* wurtzite ZnO in P63mc, N on O's site next to Na on Zn's site, charge +2, spin 1, about C1 symmetry, nucleus: N with 1 O at 1.25 Å, 2 Zn at 2.08 to 2.10 Å and 1 Na at 2.77 Å, part of the defect and with the most spin: PBEsol on HSE06 geometries isotropic ¹⁴N hyperfine coupling a 12.9 MHz, axial ¹⁴N hyperfine coupling b (A∥ = a + 2b) -14.8 MHz, quadrupole coupling eQVzz/h of ¹⁴N 2.03 MHz, net spin on the atom (in its Voronoi cell) 1.063 electrons
* reaction Ni(iPr-amd)2* → Ni(iPr-amd)* + iPr-amd* on Al/Ni-terminated NiAl(110) precovered with 21.9 Ni per nm², 1.64 nm² cell, iPr-amd: N,N'-diisopropylacetamidinate: harmonic transition-state theory on RPBE//rev-vdW-DF2 (remark: may include the slab's own magnetism; the barrier may be far too high, as the path may not begin at the reactant's lowest pose; the surface itself rearranges; the program warned about an electronic state; may be too fast, as any rise to the separated fragments isn't counted) log10 of the forward rate constant in s⁻¹ (200 °C) 7.2, log10 of the forward rate constant in s⁻¹ (300 °C) 8.0, log10 of the forward rate constant in s⁻¹ (400 °C) 8.7
* isolated Al(ads) on biaxially strained Ir(111) (ε = −3%, compressive): transition-state theory on PBEsol with r2SCAN+rVV10's prefactor (remark: not checked against measurements) rate per path of hopping in the easiest direction (25 °C) 5.4e+09 s⁻¹, rate per path of hopping in the easiest direction (100 °C) 2e+10 s⁻¹, rate per path of hopping in the easiest direction (250 °C) 9.3e+10 s⁻¹
* single Nb atom adsorbed on Au(111): r2SCAN+rVV10 (remark: this method missed its lab check on metal adatoms; one such structure, met by chance) adsorption energy from the free atom, once it has entered or rearranged the surface -5.104 eV